Calculated properties

## hydroxylated monoclinic HfO2(-111) surface (2.3 terminal OH/nm², 2.3 bridging OH/nm²), Hf atom (in C6H17HfN2; bonded to H and 2 N, and to 2 O of the surface) of the adsorbed product of the step O-Hf(NEtMe)3* → O-HfH(NEtMe)2* + MeN=CHMe (earlier: Hf(NEtMe)4 binds at O-H and loses NEtMe as HNEtMe), 0.76 nm⁻² coverage
r2SCAN ΔSCF on r2SCAN+rVV10 geometries results
remark: its lab check passed, but had no case like this; the product may have lower forms; less sure for a transition metal in a compound
Hf 4f7/2 core-level shift with respect to the substrate line: -0.78 eV
initial-state component of the Hf 4f7/2 binding energy shift with respect to the substrate line: -0.76 eV
Hf 4f7/2 core-level shift from the substrate line (final-state part only): -0.02 eV